DFT results

1. m-hafnium dioxide, pair made of a Ba-for-Hf substitution and a missing O atom, charge -3, spin 1/2, on the O site with 3 Hf at a mean 2.08 Å, about C1 symmetry, nucleus: Hf with 7 O at 2.11 to 2.24 Å, 3.23 Å from the atom with the most spin: DFT-HSE06 (remark: hardly checked against measurements for such a metal; the orbital term is left out, and may be large; the isotropic part lacks core polarization) ¹⁷⁷Hf Fermi contact hyperfine interaction -10.9 MHz, ¹⁷⁷Hf anisotropic hyperfine parameter b (A∥ = a + 2b) 4.51 MHz